Simulation summary

formula; space group; theory; electron effective mass along [010] [m0]; electron m* (∥ a) [m0]; effective electron mass in the c direction [m0]
orthorhombic LuTeCl; Pmmn, No. 59; r2SCAN+rVV10; 0.70; 0.89; 1.7